Computed values

Within r2SCAN+rVV10, non-crystalline (Ta<sub>2</sub>O<sub>5</sub>)<sub>0.734</sub>(Nb<sub>2</sub>O<sub>5</sub>)<sub>0.101</sub>(BaO)<sub>0.165</sub> (remark: a learned potential made the glass) is found to have a volumetric mass density of 7.094 g/cm³, a modulus of elasticity of 87.371 GPa, a ⟨CN_cation⟩ of 5.978, a mean bond length of 2.079 Å and an E<sub>form</sub> of -3.051 eV/atom. Within r2SCAN+rVV10, non-crystalline Ge<sub>39</sub>Te<sub>61</sub> (at.%) (remark: a learned potential made the glass; this method failed its lab check; its conductivities tend to be low) is found to have an Allen-Feldman thermal conductivity at 100 K of 0.146 W/m·K, an Allen-Feldman thermal conductivity at 150 K of 0.151 W/m·K, an Allen-Feldman thermal conductivity at 200 K of 0.153 W/m·K, an Allen-Feldman thermal conductivity at 250 K of 0.154 W/m·K, an Allen-Feldman thermal conductivity at 400 K of 0.156 W/m·K and an Allen-Feldman thermal conductivity at 500 K of 0.156 W/m·K. amorphous Ge39Ba37Si24 oxide was studied in r2SCAN+rVV10 (remark: a learned potential made the glass; this method failed its lab check; its conductivities tend to be low), where its Allen-Feldman thermal conductivity at 600 K equals 0.504 W/m·K. H on O's site in amorphous Ta2O5 (mean over sites, Fermi level at the valence band's top, against H2 molecules and O2 molecules) was studied in DFT-HSE06 (remark: this method failed its lab check; a learned potential made the glass), where its formation energy of the +1 charge state equals 0.71 eV, its formation energy of the 0 charge state equals 5.07 eV and its formation energy of the -1 charge state equals 9.56 eV. non-crystalline Ge<sub>13</sub>Te<sub>11</sub>Se<sub>27</sub>S<sub>49</sub> (at.%) was studied in r2SCAN+rVV10 (remark: a learned potential made the glass; this method failed its lab check; its conductivities tend to be low), where its κ<sub>AF</sub> at 300 K equals 0.130 W/m·K and its thermal diffusivity at 300 K equals 0.101 mm²/s. Within DFT-r2SCAN, a chlorine-on-oxygen substitution (ClO) in non-crystalline Ga<sub>40</sub>O<sub>60</sub> (at.%) (site average at E<sub>F</sub> = E<sub>v</sub>, μ values from the Cl<sub>2</sub> and O<sub>2</sub> molecules) (remark: the same calculation in HSE06 failed its lab check; a learned potential made the glass; only 2 of 6 sites gave a value) is found to have a formation energy of the 0 charge state of 4.38 eV. amorphous Hf67Si27Al6 oxide was studied in r2SCAN+rVV10 (remark: a learned potential made the glass; this method failed its lab check; its conductivities tend to be low), where its κ<sub>AF</sub> at 300 K equals 0.711 W/m·K and its thermal diffusivity at 300 K equals 0.304 mm²/s. non-crystalline Ge<sub>24</sub>As<sub>20</sub>Te<sub>56</sub> (at.%) was studied in DFT-r2SCAN (remark: a learned potential made the glass), where its dielectric constant κ (static) equals 20.409.